First-principles data

adsorbate-free Cu(111) surface, ordered monolayer of the phosphonic acid C8H19O3P (R-PO(OH)2 → RPO3H* + ½ H2, R = octyl), Γ = 4.55 molecules nm⁻², 1/cell | rev-vdW-DF2 (remark: not checked against measurements) | energy of reaction per attached molecule starting from the unfunctionalised substrate and the gas (negative if downhill): -1.93 eV | grafting energy per unit area from the vapour onto the ungrafted surface (negative = favourable): -8.8 eV/nm² | work function of the bare surface: 5.06 eV